Task: estimate the PBEsol result for hexagonal Al3RhSc3Si2(10-10) surface in P-62m (11.4 Å slab).
Answer: computed band gap 0.00 eV

Task: estimate the PBEsol result for rhombohedral Ag2AuSr(11-20) surface in R3m (7.0 Å slab) (remark: doubtful).
Answer: WF 3.84 eV

Task: estimate the OFR2 result for monoclinic Ti3Nb2HfC6 in C2/m.
Answer: D(E) averaged from about 0.4 eV below to about 0.4 eV above EF 0.274 states/eV per atom

Task: estimate the r²SCAN result for a neutral Tl vacancy in Pt5TlAs in P4/mmm (28-atom cell).
Answer: D(E) averaged from about 0.4 eV below to about 0.4 eV above EF 0.469 states/eV per atom